Simulation summary

* NbGeAs in P4/nmm, (100) facet, 8.9 Å thick layer: DFT-HSE06 (remark: doubtful: it includes the strain energy of another functional's geometry) γ_surf 1.71 J/m^2
* Ag-Cu-Al compound Ag3CuAl2 in P4mm, (110) facet, 10.7 Å thick layer: DFT (LDA) (remark: doubtful: it includes the strain energy of another functional's geometry) γ_surf 1.28 J/m^2
* TaNiGe (tantalum nickel germanide) in Pnma, (001) facet, 10.7 Å thick layer: HSEsol (remark: doubtful: it includes the strain energy of another functional's geometry) γ_surf 3.02 J/m^2
* LaCuAlSi2 (lanthanum copper aluminum silicide) in I-4m2, (100) facet, 4.1 Å thick layer: DFT-PBEsol γ_surf 1.32 J/m^2